First-principles data

Cl2O2Pb2Sr (space group C2/m), 2D form, 3 layers thick; DFT-LDA; ionisation energy: 6.22 eV
BSe, C_B center in a sheet, 1-in-32 replacement; r2SCAN meta-GGA (remark: doubtful); ionisation energy: 3.49 eV